First-principles data

HISS run on AgAt [F-43m], (110)-oriented surface, 9.4 Å slab finished: CBM depth below vacuum = 3.84 eV